Simulation summary

According to r²SCAN+rVV10, one gallium atom adsorbed on a 1T-phase PtSe2 monolayer (remark: may depend on the cell and k-mesh) has a nearest-neighbour distance to Se at the preferred adsorption site of 2.78 angstrom, an adatom z coordinate at its ground-state site, with the clean surface's topmost atom at z = 0 of 1.82 angstrom, a QTAIM (Bader) charge at the minimum-energy site of 0.56 e and a magnitude of the Hirshfeld atomic spin population N↑ − N↓ of the adatom at the minimum-energy site of 0.00 μ_B.